Simulation summary

Formula, Space group, Case, Theory, Remark, Result, lab value
monoclinic MgPb2SnS4, "C2/m, no. 12", -, HISS+SOC, -, calculated E_g^dir 1.032 eV, -
tetragonal BaNiSn3, "I4mm, no. 107", +2% biaxial strain parallel to (001), SG4, -, calculated band gap 0.00 eV, -
orthorhombic Ca2GaAl, "Cmcm, no. 63", -, DFT (r2SCAN), -, cell volume per atom 24.6 A^3/atom, -
tetragonal SrAgIn2Ge, "I4mm, no. 107", -, DFT-PBEsol, -, heat of formation -0.38 eV/atom, -
rhombohedral BaSnF6 (barium hexafluorostannate), "R-3m, no. 166", -, SevenNet-l3i5 (machine-learned potential), -, cell volume per atom 15.9 A^3/atom, -
cubic Pt6Al2B, "Fm-3m, no. 225", -, rev-vdW-DF2, doubtful: it includes the strain energy of another functional's geometry, heat of formation -0.54 eV/atom, -
tetragonal BePbSb2, "I-42d, no. 122", -, DFT (r2SCAN), -, DOS within ~0.4 eV of E_F 0.137 states/eV per atom; frequency of the highest optical mode at Γ in the computed cell 468.9 1/cm, -
tetragonal MgHg4Se5, "I-4, no. 82", -, MACE-MPA-0 (machine-learned potential), -, cell volume per atom 30.3 A^3/atom, -
TiSi2-type RuAl2, -, -, DFT (LDA), without LO-TO splitting, highest phonon wavenumber at q = 0 (without LO–TO splitting) 475 1/cm, -
tetragonal La2MgZnN, "P4/mmm, no. 123", at 3 GPa, HISS, -, DOS within ~0.2 eV of E_F 0.529 states/eV per atom, -
Li2ZnSiS2Se2, C2, -, PBEsol+U, -, cell volume per atom 20.2 A^3/atom, -
orthorhombic Cu3AsS4, "Pmn21, no. 31", +1% biaxial strain parallel to (100), DFT-PBEsol, -, DOS within ~0.4 eV of E_F 0.229 states/eV per atom; elastic strain energy 1.695 meV atom⁻¹; half-trace of the in-plane stress tensor (compression negative) 1.504 GPa, -
tetragonal ZrNbSn2Sb2, "P4mm, no. 99", -, DFT (r2SCAN), -, heat of formation -0.35 eV/atom, -
tetragonal Ba2Zn, "I4/mcm, no. 140", -, OFR2, doubtful: it includes the strain energy of another functional's geometry, heat of formation -0.07 eV/atom, -
tetragonal Li2HfZn2In, "I4/mmm, no. 139", -, hybrid DFT (HSE06), -, calculated band gap 0.00 eV, -
tetragonal LaNi2Ge2, "I4/mmm, no. 139", -, DFT (r2SCAN), -, a-axis lattice constant 4.184 Å; lattice constant c 9.897 Å; crystallographic density D_x 7.696 g/cm³; average nearest-neighbour interatomic distance 2.548 Å, "a = 4.187, c = 9.918 Å (CeAl2Ga2 type)"
triclinic Cd2HgS2Se, "P1, no. 1", -, DFT (LDA), doubtful: it includes the strain energy of another functional's geometry, heat of formation -0.38 eV/atom, -
rhombohedral CdAs2PbO6, "R3, no. 146", -, r2SCAN+rVV10, -, cell volume per atom 16.3 A^3/atom, -
orthorhombic Sc3Ti3In2, "Amm2, no. 38", -, DFT (LDA), -, DOS within ~0.2 eV of E_F 1.672 states/eV per atom; highest spin moment of any atom 0.000 μB, -
trigonal ScTi3Sb2P2, "P3m1, no. 156", -, hybrid DFT (HSE06), -, calculated band gap 0.00 eV, -
trigonal Ga6As5N, "P31m, no. 157", -, PET-OMAD-S (machine-learned potential), -, arithmetic mean of the Voigt and Reuss shear moduli 40.62 GPa; E_VRH 103.3 GPa; frequency of the highest optical mode at Γ in the computed cell 521.8 1/cm; mixing enthalpy with respect to P63mc GaN and P63mc GaAs 76.43 meV atom⁻¹; VRH Poisson's ratio 0.272; empirical Vickers hardness estimate 6.134 GPa, -
tetragonal Ir3CuAl4, "P4/mmm, no. 123", lattice fixed to that of Co3CuAl4, hybrid DFT (HSE06), -, minimum optical phonon frequency ω_min at the Γ point (imaginary modes negative) 95.06 1/cm, -
trigonal InGaPAs, "P3m1, no. 156", -, MACE-MPA-0 (machine-learned potential), -, minimum optical phonon frequency ω_min at the Γ point (imaginary modes negative) 33.60 1/cm, -
ZnPdAu6, I4/mmm, on the lattice of CdPdAu6, DFT (r2SCAN), without LO-TO splitting, highest phonon wavenumber at q = 0 (without LO–TO splitting) 159 1/cm, -